DFT results

Q: What does r2SCAN+U give for AgCoPdO4 [Imma]?
A: The phonon cutoff frequency is 650 1/cm, the highest zone-center longitudinal optical phonon frequency is 649 1/cm, the arithmetic mean of the phonon frequencies is 383 1/cm, the Debye temperature θD from the average phonon frequency is 734 K, the max. phononic bandgap width is 0 1/cm and the E_ZPE is 71.2 meV/atom.

Task: estimate the DFT (r2SCAN) result for γ′-vanadium pentoxide.
Answer: phonon cutoff frequency 1084 1/cm, arithmetic mean of the phonon frequencies 413 1/cm, Debye temperature θD from the average phonon frequency 792 K, max. phononic bandgap width 104 1/cm, E_ZPE 76.8 meV/atom and specific heat cv at 298 K 0.688 J/g·K

Q: What does r2SCAN+rVV10 give for C2H8B2F6LiNO [Cmcm]?
A: The phonon cutoff frequency is 3726 1/cm, the highest zone-center longitudinal optical phonon frequency is 3726 1/cm, the arithmetic mean of the phonon frequencies is 979 1/cm, the Debye temperature θD from the average phonon frequency is 1878 K, the max. phononic bandgap width is 1390 1/cm and the E_ZPE is 182.1 meV/atom.

Q: What does r2SCAN+rVV10 give for PbO [Pnma]?
A: The phonon cutoff frequency is 534 1/cm, the highest zone-center longitudinal optical phonon frequency is 534 1/cm, the arithmetic mean of the phonon frequencies is 206 1/cm, the Debye temperature θD from the average phonon frequency is 394 K, the max. phononic bandgap width is 0 1/cm and the E_ZPE is 38.2 meV/atom.

Q: What does r2SCAN+rVV10 give for KNdTe4 [P4/nbm]?
A: The phonon cutoff frequency is 181 1/cm, the arithmetic mean of the phonon frequencies is 98 1/cm, the Debye temperature θD from the average phonon frequency is 188 K, the max. phononic bandgap width is 17 1/cm, the E_ZPE is 18.3 meV/atom and the specific heat cv at 298 K is 0.211 J/g·K.

Q: What does r2SCAN+rVV10 give for ordered Sr0.25Ca0.75Se [Cmmm]?
A: The phonon cutoff frequency is 262 1/cm, the highest zone-center longitudinal optical phonon frequency is 262 1/cm, the arithmetic mean of the phonon frequencies is 145 1/cm, the Debye temperature θD from the average phonon frequency is 278 K, the max. phononic bandgap width is 0 1/cm and the E_ZPE is 27.0 meV/atom.

Task: estimate the DFT (r2SCAN) result for rhombohedral NaAsF6 [R-3].
Answer: phonon cutoff frequency 745 1/cm, highest zone-center longitudinal optical phonon frequency 745 1/cm, arithmetic mean of the phonon frequencies 328 1/cm, Debye temperature θD from the average phonon frequency 629 K, max. phononic bandgap width 154 1/cm and E_ZPE 61.0 meV/atom

Task: estimate the DFT (r2SCAN) result for AlB2-type BaGa2 [P6/mmm].
Answer: phonon cutoff frequency 203 1/cm, arithmetic mean of the phonon frequencies 108 1/cm, Debye temperature θD from the average phonon frequency 208 K, max. phononic bandgap width 0 1/cm, E_ZPE 20.2 meV/atom and specific heat cv at 298 K 0.263 J/g·K

Task: estimate the r2SCAN+rVV10 result for GaGeSe [R-3m].
Answer: phonon cutoff frequency 308 1/cm, arithmetic mean of the phonon frequencies 172 1/cm, Debye temperature θD from the average phonon frequency 330 K, max. phononic bandgap width 12 1/cm, E_ZPE 32.0 meV/atom and specific heat cv at 298 K 0.316 J/g·K

Q: What does r2SCAN+rVV10 give for LiNO2·H2O [P21/c]?
A: The phonon cutoff frequency is 3472 1/cm, the highest zone-center longitudinal optical phonon frequency is 3472 1/cm, the arithmetic mean of the phonon frequencies is 821 1/cm, the Debye temperature θD from the average phonon frequency is 1576 K, the max. phononic bandgap width is 1598 1/cm and the E_ZPE is 152.7 meV/atom.

Q: What does r2SCAN+rVV10 give for P3N3Cl3F3 [Cmc21]?
A: The phonon cutoff frequency is 1298 1/cm, the highest zone-center longitudinal optical phonon frequency is 1298 1/cm, the arithmetic mean of the phonon frequencies is 448 1/cm, the Debye temperature θD from the average phonon frequency is 859 K, the max. phononic bandgap width is 213 1/cm and the E_ZPE is 83.3 meV/atom.

Task: estimate the DFT (r2SCAN) result for hexagonal-diamond germanium [P63/mmc].
Answer: phonon cutoff frequency 295 1/cm, arithmetic mean of the phonon frequencies 190 1/cm, Debye temperature θD from the average phonon frequency 365 K, max. phononic bandgap width 0 1/cm, E_ZPE 35.4 meV/atom and specific heat cv at 298 K 0.317 J/g·K
Experiment gives Ge (diamond type, Fd-3m) a Debye temperature of 360 K.

Task: estimate the DFT (r2SCAN) result for celestine (SrSO4) [Pnma] (remark: has imaginary modes).
Answer: phonon cutoff frequency 1263 1/cm and highest zone-center longitudinal optical phonon frequency 1263 1/cm

Q: What does DFT (r2SCAN) give for Cd2V2O7 (cadmium pyrovanadate) [C2/m]?
A: The phonon cutoff frequency is 996 1/cm, the highest zone-center longitudinal optical phonon frequency is 996 1/cm, the arithmetic mean of the phonon frequencies is 361 1/cm, the Debye temperature θD from the average phonon frequency is 692 K, the max. phononic bandgap width is 212 1/cm and the E_ZPE is 67.1 meV/atom.

Task: estimate the DFT (r2SCAN) result for MgSi23 [Pm-3n] (remark: may be too low, without LO-TO splitting).
Answer: phonon cutoff frequency 480 1/cm

Q: What does DFT (r2SCAN) give for BaSb2O6 (barium antimonate) [P-31m]?
A: The phonon cutoff frequency is 681 1/cm, the highest zone-center longitudinal optical phonon frequency is 681 1/cm, the arithmetic mean of the phonon frequencies is 368 1/cm, the Debye temperature θD from the average phonon frequency is 706 K, the max. phononic bandgap width is 102 1/cm and the E_ZPE is 68.4 meV/atom.